First-principles data

| Crystal | Space group | Case | Functional | Remark | Formation energy with Fermi level in mid gap [eV] | Most stable charge with Fermi level in mid gap [e] |
|---|---|---|---|---|---|---|
| GaAl₃P₄ | P4̄3m | phosphorus-site antimony, ordered alloy, elemental reference states for all atomic chemical potentials | r2SCAN with HSE06 band edges | not checked against measurements | 1.40 | 0.00 |